Calculations on tricarbonyl(trimethylenemethane)ruthenium adsorbed on bare NiAl(110) surface (0.92 nm² cell) with r2SCAN+rVV10 (remark: the adsorbed molecule has a nearly broken bond) yield a shortest distance from the molecule's C to the surface's Ni of 1.84 Å, a shortest distance from the molecule's O to the surface's Al of 1.97 Å, a shortest distance from the molecule's Ru to the surface's Al of 2.71 Å, an elongation of the molecule's most stretched Ru-C bond on adsorption of 50 % and a net Bader charge of the adsorbed molecule of -1.97 e.